* CsNa2AsO4 (I-42m): MACE-MPA-0+D3(BJ) (machine-learned potential) (remark: without LO-TO splitting) maximum zone-center phonon frequency (no LO-TO splitting) 759 cm^-1
* CoMoTiW (Imm2): vdW-DF-cx total magnetic moment per atom 0.32 μB/atom
* CrO6Pb2W (Fm-3m), +1.6% [110] uniaxial strain, lateral dimensions fixed: CHGNet 0.3.0 (machine-learned potential) strain energy -2.534 meV per atom, uniaxial stress σ (positive in tension) 0.748 GPa
* NbMo2Pt2Al6 (Cm): PET-OMat-S (machine-learned potential) (remark: without LO-TO splitting) maximum zone-center phonon frequency (no LO-TO splitting) 354 cm^-1
* In2Zr3 (R-3m): PBEsol theoretical band gap 0.00 eV
* Cs2TiF2Br4 (C2/m): HSEsol theoretical direct gap E_g,dir 2.749 eV, median of the energy distribution of optical transitions 9.332 eV
* CdLa2MnO6 (R-3): rVV10 orientationally averaged effective hole mass (harmonic average) 3.057 m₀, isotropic shear modulus μ (Hill approximation) 35.33 GPa, VRH Young's modulus 97.59 GPa, C11 222.1 GPa, C12 117.7 GPa, C13 85.96 GPa
* Al4As2CdP2S (Pm), +1.5% (001) biaxial strain: rMGGAC theoretical direct gap E_g,dir 2.365 eV